Calculated properties

formula & space group & method & 1D u$_{rms}$(Te) at 298 K (r2SCAN+rVV10) [angstrom] \\
\hline
Tb$_{5}$Te$_{7}$ & C2/m, No. 12 & r2SCAN+rVV10, harmonic & 0.1083 \\
ZnTeO$_{4}$ & P2/c, No. 13 & r2SCAN+rVV10, harmonic & 0.0559 \\
ordered Hg$_{0.75}$Cd$_{0.25}$Te & P$\bar{4}$3m, No. 215 & r2SCAN+rVV10, harmonic & 0.1499 \\
chalcopyrite lithium gallium telluride & - & r2SCAN+rVV10, harmonic & 0.1289 \\